Task: estimate the strained cells' levels (r2SCAN, without spin-orbit coupling) result for SrAgSb (space group P6₃/mmc) (temperature: 600, bands: hse06, carriers: electrons, doping: 19).
Answer: electrons' deformation potential 3.4 eV

Task: estimate the strained cells' levels (r2SCAN, without spin-orbit coupling) result for ZrSe₂ (space group P3̄m1).
Answer: electrons' deformation potential 3.2 eV

Task: estimate the strained cells' levels (r2SCAN, without spin-orbit coupling) result for LuCuTe₂ (space group P3m1) (temperature: 600, bands: hse06, carriers: electrons, doping: 20).
Answer: electrons' deformation potential 1.1 eV

Task: estimate the strained cells' levels (r2SCAN, without spin-orbit coupling) result for BaCdAsI (space group P3̄m1) (temperature: 300, bands: hse06, carriers: electrons, doping: 19).
Answer: electrons' deformation potential 3.7 eV

Task: estimate the strained cells' levels (r2SCAN, without spin-orbit coupling) result for Bi₂S₃ (space group P3̄m1) (temperature: 300, bands: hse06, carriers: electrons, doping: 19).
Answer: electrons' deformation potential 4.4 eV

Task: estimate the strained cells' levels (r2SCAN, without spin-orbit coupling) result for LuAgCd₂Te₄ (space group I4̄2m) (temperature: 300, bands: hse06, carriers: electrons, doping: 19).
Answer: electrons' deformation potential 3.8 eV

Q: What does strained cells' levels (r2SCAN, without spin-orbit coupling) give for α-Si3N4 (space group P31c) (temperature: 300, bands: hse06, carriers: electrons, doping: 19)?
A: The electrons' deformation potential is 3.1 eV.

Task: estimate the strained cells' levels (r2SCAN, without spin-orbit coupling) result for Cd₄ZnTe₅ (space group I4̄) (temperature: 300, bands: hse06, carriers: electrons, doping: 19).
Answer: electrons' deformation potential 5.6 eV